First-principles data

gaseous SnCl3(OMe), name: trichloro(methoxo)tin by binary-encounter-Bethe (BEB) theory on Hartree-Fock orbitals with an ωB97M-V threshold (remark: not checked against measurements) → total electron-impact ionization cross section at 12 eV 0.0934 Å², total electron-impact ionization cross section at 15 eV 1.26 Å²
gaseous CuCl2, name: copper dichloride by binary-encounter-Bethe (BEB) theory on G0W0 levels//ωB97X-D3(BJ) (remark: not checked against measurements) → total electron-impact ionization cross section at 12 eV 0.0602 Å², total electron-impact ionization cross section at 15 eV 1.21 Å², total electron-impact ionization cross section at 20 eV 3.36 Å², total electron-impact ionization cross section at 30 eV 6.24 Å², total electron-impact ionization cross section at 50 eV 8.75 Å², total electron-impact ionization cross section at 70 eV 9.40 Å²
gaseous TiCl3(dmae), name: trichloro(2-dimethylaminoethoxo)titanium by binary-encounter-Bethe (BEB) theory on G0W0 levels//ωB97X-D3(BJ) (remark: not checked against measurements) → total electron-impact ionization cross section at 12 eV 0.674 Å², total electron-impact ionization cross section at 15 eV 4.03 Å², total electron-impact ionization cross section at 20 eV 10.5 Å², total electron-impact ionization cross section at 30 eV 19.7 Å², total electron-impact ionization cross section at 50 eV 27.3 Å², total electron-impact ionization cross section at 70 eV 29.0 Å²
gaseous MoF5(hmds), name: (bis(trimethylsilyl)amido)pentafluoromolybdenum by binary-encounter-Bethe (BEB) theory on G0W0 levels//ωB97X-D3(BJ) (remark: not checked against measurements) → total electron-impact ionization cross section at 12 eV 0.295 Å², total electron-impact ionization cross section at 15 eV 2.51 Å², total electron-impact ionization cross section at 20 eV 10.1 Å², total electron-impact ionization cross section at 30 eV 21.9 Å², total electron-impact ionization cross section at 50 eV 32.5 Å², total electron-impact ionization cross section at 70 eV 35.6 Å²
gaseous MoCl5(OSiMe3), name: pentachloro(trimethylsiloxo)molybdenum by binary-encounter-Bethe (BEB) theory on G0W0 levels//ωB97X-D3(BJ) (remark: not checked against measurements) → total electron-impact ionization cross section at 12 eV 1.03 Å², total electron-impact ionization cross section at 15 eV 5.39 Å², total electron-impact ionization cross section at 20 eV 14.4 Å², total electron-impact ionization cross section at 30 eV 26.3 Å², total electron-impact ionization cross section at 50 eV 35.4 Å², total electron-impact ionization cross section at 70 eV 36.9 Å²
gaseous HfCl3Br, name: bromotrichlorohafnium by binary-encounter-Bethe (BEB) theory on G0W0 levels//ωB97X-D3(BJ) (remark: not checked against measurements) → total electron-impact ionization cross section at 12 eV 0.120 Å², total electron-impact ionization cross section at 15 eV 2.51 Å², total electron-impact ionization cross section at 20 eV 7.22 Å², total electron-impact ionization cross section at 30 eV 13.0 Å², total electron-impact ionization cross section at 50 eV 17.3 Å², total electron-impact ionization cross section at 70 eV 17.9 Å²
gaseous WO2(OH)2, name: dihydroxodioxotungsten by binary-encounter-Bethe (BEB) theory on G0W0 levels//ωB97X-D3(BJ) (remark: not checked against measurements) → total electron-impact ionization cross section at 12 eV 0.0352 Å², total electron-impact ionization cross section at 15 eV 0.852 Å², total electron-impact ionization cross section at 20 eV 3.14 Å², total electron-impact ionization cross section at 30 eV 6.58 Å², total electron-impact ionization cross section at 50 eV 9.89 Å², total electron-impact ionization cross section at 70 eV 11.1 Å²
gaseous MoF5(SMe), name: pentafluoro(methanethiolato)molybdenum by binary-encounter-Bethe (BEB) theory on G0W0 levels//ωB97X-D3(BJ) (remark: not checked against measurements) → total electron-impact ionization cross section at 12 eV 0.173 Å², total electron-impact ionization cross section at 15 eV 0.868 Å², total electron-impact ionization cross section at 20 eV 3.70 Å², total electron-impact ionization cross section at 30 eV 8.82 Å², total electron-impact ionization cross section at 50 eV 13.9 Å², total electron-impact ionization cross section at 70 eV 15.7 Å²
gaseous CrO3, name: chromium trioxide by binary-encounter-Bethe (BEB) theory on G0W0 levels//ωB97X-D3(BJ) (remark: not checked against measurements) → total electron-impact ionization cross section at 12 eV 0.00247 Å², total electron-impact ionization cross section at 15 eV 0.504 Å², total electron-impact ionization cross section at 20 eV 2.05 Å², total electron-impact ionization cross section at 30 eV 4.32 Å², total electron-impact ionization cross section at 50 eV 6.65 Å², total electron-impact ionization cross section at 70 eV 7.51 Å²
gaseous WSF4, name: tetrafluorosulfidotungsten by binary-encounter-Bethe (BEB) theory on G0W0 levels//ωB97X-D3(BJ) (remark: not checked against measurements) → total electron-impact ionization cross section at 12 eV 0.0265 Å², total electron-impact ionization cross section at 15 eV 0.655 Å², total electron-impact ionization cross section at 20 eV 2.71 Å², total electron-impact ionization cross section at 30 eV 6.49 Å², total electron-impact ionization cross section at 50 eV 10.1 Å², total electron-impact ionization cross section at 70 eV 11.4 Å²
gaseous NbO2Br, name: bromodioxoniobium by binary-encounter-Bethe (BEB) theory on Hartree-Fock orbitals with an ωB97M-V threshold (remark: not checked against measurements) → total electron-impact ionization cross section at 12 eV 0.0903 Å²
gaseous n-C3F7OCF=CF2, name: perfluoro(propyl vinyl ether) by binary-encounter-Bethe (BEB) theory on G0W0 levels//ωB97X-D3(BJ) (remark: not checked against measurements) → total electron-impact ionization cross section at 12 eV 0.0977 Å², total electron-impact ionization cross section at 15 eV 0.383 Å², total electron-impact ionization cross section at 20 eV 2.25 Å², total electron-impact ionization cross section at 30 eV 8.04 Å², total electron-impact ionization cross section at 50 eV 15.1 Å², total electron-impact ionization cross section at 70 eV 18.3 Å²
gaseous IrOF3, name: trifluorooxoiridium by binary-encounter-Bethe (BEB) theory on Hartree-Fock orbitals with an ωB97M-V threshold (remark: not checked against measurements) → total electron-impact ionization cross section at 12 eV 0.00315 Å², total electron-impact ionization cross section at 15 eV 0.162 Å²
gaseous FeO(OH)2, name: dihydroxooxoiron by binary-encounter-Bethe (BEB) theory on G0W0 levels//ωB97X-D3(BJ) (remark: not checked against measurements) → total electron-impact ionization cross section at 12 eV 0.0738 Å², total electron-impact ionization cross section at 15 eV 0.862 Å², total electron-impact ionization cross section at 20 eV 2.57 Å², total electron-impact ionization cross section at 30 eV 5.15 Å², total electron-impact ionization cross section at 50 eV 7.78 Å², total electron-impact ionization cross section at 70 eV 8.76 Å²
gaseous Ta(SiH3)F4, name: tetrafluoro(silyl)tantalum by binary-encounter-Bethe (BEB) theory on G0W0 levels//ωB97X-D3(BJ) (remark: not checked against measurements) → total electron-impact ionization cross section at 12 eV 0.171 Å², total electron-impact ionization cross section at 15 eV 0.903 Å², total electron-impact ionization cross section at 20 eV 3.38 Å², total electron-impact ionization cross section at 30 eV 7.60 Å², total electron-impact ionization cross section at 50 eV 11.3 Å², total electron-impact ionization cross section at 70 eV 12.5 Å²
gaseous BH2(vinyl), name: vinylborane by binary-encounter-Bethe (BEB) theory on G0W0 levels//ωB97X-D3(BJ) (remark: not checked against measurements) → total electron-impact ionization cross section at 12 eV 0.126 Å², total electron-impact ionization cross section at 15 eV 1.00 Å², total electron-impact ionization cross section at 20 eV 2.80 Å², total electron-impact ionization cross section at 30 eV 5.49 Å², total electron-impact ionization cross section at 50 eV 7.52 Å², total electron-impact ionization cross section at 70 eV 7.87 Å²
gaseous CS2, name: carbon disulfide by binary-encounter-Bethe (BEB) theory on G0W0 levels//ωB97X-D3(BJ) (remark: not checked against measurements) → total electron-impact ionization cross section at 12 eV 0.638 Å², total electron-impact ionization cross section at 15 eV 1.82 Å², total electron-impact ionization cross section at 20 eV 4.05 Å², total electron-impact ionization cross section at 30 eV 6.85 Å², total electron-impact ionization cross section at 50 eV 8.81 Å², total electron-impact ionization cross section at 70 eV 8.98 Å²
gaseous InH(OH)2, name: hydridodihydroxoindium by binary-encounter-Bethe (BEB) theory on G0W0 levels//ωB97X-D3(BJ) (remark: not checked against measurements) → total electron-impact ionization cross section at 12 eV 0.167 Å², total electron-impact ionization cross section at 15 eV 1.07 Å², total electron-impact ionization cross section at 20 eV 2.79 Å², total electron-impact ionization cross section at 30 eV 5.26 Å², total electron-impact ionization cross section at 50 eV 7.83 Å², total electron-impact ionization cross section at 70 eV 8.66 Å²
gaseous SnMe3(OSiH3), name: trimethyl(siloxo)tin by binary-encounter-Bethe (BEB) theory on G0W0 levels//ωB97X-D3(BJ) (remark: not checked against measurements) → total electron-impact ionization cross section at 12 eV 0.577 Å², total electron-impact ionization cross section at 15 eV 2.55 Å², total electron-impact ionization cross section at 20 eV 7.33 Å², total electron-impact ionization cross section at 30 eV 13.8 Å², total electron-impact ionization cross section at 50 eV 18.7 Å², total electron-impact ionization cross section at 70 eV 19.5 Å²
gaseous WH2Cl4, name: tetrachlorodihydridotungsten by binary-encounter-Bethe (BEB) theory on G0W0 levels//ωB97X-D3(BJ) (remark: not checked against measurements) → total electron-impact ionization cross section at 12 eV 0.314 Å², total electron-impact ionization cross section at 15 eV 2.66 Å², total electron-impact ionization cross section at 20 eV 7.70 Å², total electron-impact ionization cross section at 30 eV 14.1 Å², total electron-impact ionization cross section at 50 eV 18.8 Å², total electron-impact ionization cross section at 70 eV 19.5 Å²
gaseous ZnFI, name: fluoroiodozinc by binary-encounter-Bethe (BEB) theory on G0W0 levels//ωB97X-D3(BJ) (remark: not checked against measurements) → total electron-impact ionization cross section at 12 eV 0.481 Å², total electron-impact ionization cross section at 15 eV 1.75 Å², total electron-impact ionization cross section at 20 eV 3.73 Å², total electron-impact ionization cross section at 30 eV 6.42 Å², total electron-impact ionization cross section at 50 eV 8.46 Å², total electron-impact ionization cross section at 70 eV 8.90 Å²
gaseous GaFI2, name: fluorodiiodogallium by binary-encounter-Bethe (BEB) theory on G0W0 levels//ωB97X-D3(BJ) (remark: not checked against measurements) → total electron-impact ionization cross section at 12 eV 0.981 Å², total electron-impact ionization cross section at 15 eV 3.28 Å², total electron-impact ionization cross section at 20 eV 6.64 Å², total electron-impact ionization cross section at 30 eV 10.7 Å², total electron-impact ionization cross section at 50 eV 13.5 Å², total electron-impact ionization cross section at 70 eV 13.8 Å²
gaseous IF2, name: iodine difluoride by binary-encounter-Bethe (BEB) theory on G0W0 levels//ωB97X-D3(BJ) (remark: not checked against measurements) → total electron-impact ionization cross section at 12 eV 0.0819 Å², total electron-impact ionization cross section at 15 eV 0.540 Å², total electron-impact ionization cross section at 20 eV 1.89 Å², total electron-impact ionization cross section at 30 eV 4.02 Å², total electron-impact ionization cross section at 50 eV 6.04 Å², total electron-impact ionization cross section at 70 eV 6.71 Å²
gaseous n-C3F7I, name: heptafluoro-1-iodopropane by binary-encounter-Bethe (BEB) theory on G0W0 levels//ωB97X-D3(BJ) (remark: not checked against measurements) → total electron-impact ionization cross section at 12 eV 0.401 Å², total electron-impact ionization cross section at 15 eV 1.45 Å², total electron-impact ionization cross section at 20 eV 3.79 Å², total electron-impact ionization cross section at 30 eV 8.79 Å², total electron-impact ionization cross section at 50 eV 14.0 Å², total electron-impact ionization cross section at 70 eV 16.0 Å²